Calculated properties

When an O vacancy near the interface of amorphous SiO2 on amorphous InGaZnO4 (model 2) (0.5 Å into the amorphous InGaZnO4 from interface 2, total charge +1, reaction: H in the O vacancy → the vacancy + H on a nearby anion) is calculated with r2SCAN + harmonic transition-state theory (remark: one path at one site in one model; may include a change elsewhere in the stack; only H's modes are counted, with one too many at the saddle; no tunnelling; not checked against measurements), the forward H/D kinetic isotope effect at 125 °C is 1.8, the forward H/D kinetic isotope effect at 400 °C is 1.3, the reverse H/D kinetic isotope effect at 125 °C is 3.4 and the reverse H/D kinetic isotope effect at 400 °C is 1.9.
When an O3≡Si• dangling bond near the SiO$_2$/Si$_{0.5}$Ge$_{0.5}$(001) interface, with the Si$_{0.5}$Ge$_{0.5}$ pseudomorphically strained to Si (3.6 Å into the amorphous SiO2 from interface 2, total charge 0, reaction: Si• + HF → Si-F + H) is calculated with r2SCAN + harmonic transition-state theory (remark: one path at one site in one model; the released atom ends up bonded, not free; more than one step, with one saddle converged; only H's modes are counted; no tunnelling; not checked against measurements), the forward H/D kinetic isotope effect at 125 °C is 4.7 and the forward H/D kinetic isotope effect at 400 °C is 2.6.